crystal	theory	Zr-Br bond length in the first product (bond formed by the reaction) [angstrom]	Mayer bond order of the new Zr-Br bond in the first product	Hirshfeld charge of Zr in the first product [e]	H-Cl distance (new bond, second product) [angstrom]	second-product Mayer bond order for the newly created H–Cl bond
gas-phase reaction ZrCl4 + HBr → ZrBrCl3 + HCl	ωB97X-D3(BJ)	2.46	1.12	0.60	1.28	0.99